At the r2SCAN+rVV10 on rev-vdW-DF2 geometries level, an ordered monolayer of the carboxylic acid C3H6O2 (R-COOH → RCOO* + ½ H2, R = ethyl) on bare Cu(100) (3.94 molecules per nm², 1 per cell) (remark: not checked against measurements) shows a reaction energy per molecule (from the uncoated surface and the gas, negative if favourable) of -1.30 eV and a work function of the uncoated surface of 4.66 eV. At the rev-vdW-DF2 level, an ordered monolayer of the phosphonic acid C10H6F17O3P (R-PO(OH)2 → RPO3H* + H*, R = 1H,1H,2H,2H-perfluorodecyl, H* on a surface anion) on bare monoclinic HfO₂(001) substrate (grafting density 2.53 molecules/nm², 2 per simulation cell) (remark: not checked against measurements; protons moved, so the layer isn't quite the equation's product; includes a rearrangement of the surface) shows a reaction energy per molecule (from the uncoated surface and the gas, negative if favourable) of -4.49 eV and a reaction energy per area (from the uncoated surface and the gas, negative if favourable) of -11.3 eV/nm². At the rev-vdW-DF2 level, an ordered monolayer of the phosphonic acid C12H27O3P (R-PO(OH)2 → RPO3* + H2, R = dodecyl) on pristine (0001) facet of Ru (grafting density 3.97 molecules/nm², 1 per simulation cell) (remark: not checked against measurements) shows a reaction energy per molecule (from the uncoated surface and the gas, negative if favourable) of -2.87 eV, a reaction energy per area (from the uncoated surface and the gas, negative if favourable) of -11.4 eV/nm² and a work function of the uncoated surface of 5.34 eV. According to rev-vdW-DF2, an ordered monolayer of the phosphonic acid C2H7O3P (R-PO(OH)2 → RPO3H* + ½ H2, R = ethyl) on pristine (110) facet of Mo (grafting density 4.77 molecules/nm², 1 per simulation cell) (remark: not checked against measurements) has a reaction energy per molecule (from the uncoated surface and the gas, negative if favourable) of -2.94 eV, a reaction energy per area (from the uncoated surface and the gas, negative if favourable) of -14.0 eV/nm² and a work function of the uncoated surface of 4.85 eV.